Calculated properties

crystal & space group & method & formation enthalpy [eV per atom] \\
\hline
Ta$_2$Al$_3$In & Fmmm & r2SCAN+SOC & 0.1 \\
Au$_3$Cu$_5$ & Cmmm & DFT-r2SCAN & 0.0 \\
ZnTl$_2$SiP$_4$ & I$\bar{4}$2m & DFT-PBEsol & 0.0 \\
Mo$_2$TaSi$_3$ & Amm2 & DFT-r2SCAN & -0.1 \\